When the (100) gamma-TiCu surface in #129 (10.9 Å film) is calculated with DFT-PBE, the avg. NN distance rNN is 2.583 Å, the slab thickness between the outermost nuclei is 9.300 Å and the minimum atomic pair distance r_min is 2.542 Å.
We ran r2SCAN+SOC on the (100) surface of WMo in C2/m (13.3 Å film) (remark: doubtful: it includes the strain energy of another functional's geometry) and found that its specific surface energy is 3.3 J/m2.